Computed values

| crystal | symmetry | system | functional | remark | result |
|---|---|---|---|---|---|
| cubic CoAl (cobalt monoaluminide) | No. 221 | (110) antiphase boundary, R = 1/2[1-11], after in-plane translation from the ideal configuration, in-plane biaxial strain ε = +2% | RPBE on r2SCAN geometries | the same calculation in r2SCAN missed its lab check | planar fault energy 953 mJ/m² |
| GaP | F-43m | antiphase boundary on (110), after sliding sideways from the ideal structure | r²SCAN | not checked against measurements | planar fault energy 580 mJ/m² |
| intrinsic fault in the (111) stacking of a random fcc Al0.917Ge0.083 alloy | - | unsegregated | PBEsol on r2SCAN geometries | the same calculation in r2SCAN missed its lab check | specific fault energy 95.7 mJ/m² |
| CdS | P63mc | inversion domain boundary of the type IDB* on (10-10), after sliding sideways from the ideal structure, under 2% compressive biaxial strain in the plane | LDA on r2SCAN geometries | not checked against measurements | planar fault energy 139 mJ/m² |
| cubic ZnTe (zinc telluride) | No. 216 | (110) antiphase boundary, n = 10×10²⁰ cm⁻³ | HSE06 on r2SCAN geometries | not checked against measurements; the cell has little or no gap | planar fault energy 727 mJ/m² |
| cubic BAs (boron monoarsenide) | No. 216 | intrinsic stacking fault (ISF) on (111), n = 2×10²⁰ cm⁻³ | PBEsol on r2SCAN geometries | not checked against measurements | planar fault energy 34.7 mJ/m² |
| Re | P63/mmc | I1 stacking fault on (0001) | PBEsol on r2SCAN geometries | not checked against measurements | planar fault energy 62.6 mJ/m² |
| Os | P63/mmc | coherent twin boundary on (10-12) | r²SCAN | not checked against measurements | planar fault energy 1318 mJ/m² |
| InN | P63mc | inversion domain boundary of the type IDB* on (10-10), under 2% tensile biaxial strain in the plane | LDA on r2SCAN geometries | not checked against measurements | planar fault energy 173 mJ/m² |
| cubic GaAs (gallium monoarsenide) | No. 216 | intrinsic stacking fault (ISF) on (111), short supercell | PBEsol on r2SCAN geometries | the same calculation in r2SCAN missed its lab check on alloys | planar fault energy 46.8 mJ/m² |
| cubic Cu (copper) | No. 225 | coherent twin boundary with (111) as the twin plane, stretched by 3% perpendicular to the plane, with the work term for that constant stress included | PBEsol on r2SCAN geometries | not checked against measurements | planar fault energy 18.3 mJ/m² |
| InAs | F-43m | antiphase boundary on (110), after sliding sideways from the ideal structure, under 2% compressive biaxial strain in the plane | r²SCAN | not checked against measurements | planar fault energy 469 mJ/m² |
| cubic Ir (iridium) | No. 225 | coherent twin boundary with (111) as the twin plane, stretched by 3% perpendicular to the plane, with the work term for that constant stress included | PBEsol on r2SCAN geometries | not checked against measurements | planar fault energy 165 mJ/m² |
| cubic Rh (elemental rhodium) | No. 225 | coherent twin boundary with (111) as the twin plane, ε∥ = +2% (biaxial, in-plane, tension positive) | LDA on r2SCAN geometries | not checked against measurements | planar fault energy 89.6 mJ/m² |
| cubic ZnS (zinc monosulfide) | No. 216 | coherent twin boundary with (111) as the twin plane, rotational twin, εzz = +3% (z normal to the twin plane), with the work term at that fixed stress included | LDA on r2SCAN geometries | not checked against measurements | planar fault energy 4.3 mJ/m² |
| cubic CdTe (cadmium(II) telluride) | No. 216 | coherent twin boundary with (111) as the twin plane, rotation twin, +2% biaxial in-plane strain (tension positive) | LDA on r2SCAN geometries | not checked against measurements | planar fault energy 9.0 mJ/m² |
| the intrinsic stacking fault on (111) in a random zinc-blende Ga0.25Al0.75Sb alloy | - | without segregation | r²SCAN | this method missed its lab check | specific fault energy 32.4 mJ/m² |
| Sc | P63/mmc | coherent twin boundary on (10-12) | r²SCAN | not checked against measurements | planar fault energy 148 mJ/m² |
| hexagonal GaN (gallium mononitride) | No. 186 | growth-type intrinsic stacking fault (I1) on (0001), stretched by 3% perpendicular to the plane, with the work term for that constant stress included | HSE06 on r2SCAN geometries | not checked against measurements | planar fault energy 28.0 mJ/m² |
| cubic Ni3Si (trinickel silicide) | No. 221 | SISF on (111), displacement vector 1/3[-1-12] | RPBE on r2SCAN geometries | the same calculation in r2SCAN missed its lab check | planar fault energy 377 mJ/m² |
| cubic SiC (carborundum) | No. 216 | intrinsic stacking fault (ISF) on (111), stretched by 3% perpendicular to the plane, with the work term for that constant stress included | PBEsol on r2SCAN geometries | not checked against measurements | planar fault energy -26.5 mJ/m² |
| intrinsic fault in the (111) stacking of a random fcc Cu0.917In0.083 alloy | - | unsegregated | RPBE on r2SCAN geometries | the same calculation in r2SCAN missed its lab check | specific fault energy 7.4 mJ/m² |
| cubic Ge (germanium) | No. 227 | coherent twin boundary with (111) as the twin plane | LDA on r2SCAN geometries | not checked against measurements | planar fault energy 31.7 mJ/m² |
| the I2 stacking fault on (0001) in a random wurtzite Al0.917B0.083N alloy | - | without segregation | r²SCAN | this method missed its lab check | specific fault energy 199 mJ/m² |